Simulation summary

Compound, Space group, Case, Theory, Remark, Result
hydroxylated α-cristobalite SiO₂(101) surface with a single-silanol density of 4.9 OH/nm², -, "etch step (*O)SiF3 + H2O(g) → *OH + SiF3(OH)(g) (H2O breaking the last Si-O back bond; once the site has reacted with 2 HF), 1.63 nm² cell", r2SCAN+rVV10, not checked against measurements, "reactant adsorption energy before reaction (negative means binding) -0.70 eV; reaction energy at infinite separation of both reactants and products 0.18 eV; reaction energy before product desorption, relative to the separated reactants -0.33 eV; E_des of the gaseous product 0.51 eV"
tetragonal (P42/nmc) ZrO2 with Zn on 9.38% of the cation sites and compensating vacancies on 4.69% of the O sites, -, "stress-free, one quasi-random Zr29Zn3O61 cell", DFT (r2SCAN), "not checked against measurements; the tetragonal cell is distorted, and is tetragonal only on average", mean optical dielectric constant 4.91
"Si(111), with one H on each top Si atom", -, "etch step (*Si)SiF3 + F(g) → *Si• + SiF4(g) (F• breaking the last Si-Si back bond; once the site has reacted with 2 HF), 1.15 nm² cell", r2SCAN+rVV10, not checked against measurements, reaction energy at infinite separation of both reactants and products -4.59 eV
Cu, Fm3̄m, "substitutional Al-F pair (both on Cu sites), 108-site supercell", DFT (r2SCAN), -, Al–F distance in the lowest-energy configuration found 1.80 Å